Calculations on rhombohedral HgMgS2 [R3m] with PBEsol yield a calculated smallest direct gap of 0.701 eV.
With r2SCAN, we obtain for tetragonal Zn2CdMgO4 [I-4m2] ((001)-plane biaxial strain: +1%) a calculated smallest direct gap of 2.621 eV.